DFT results

Q: What does DFT-PBEsol give for the tetragonal HfNi2Si2 (100) surface (I4/mmm) (thickness t = 7.4 Å)?
A: The density of states within about 0.2 eV of the Fermi energy is 0.824 states/eV per atom.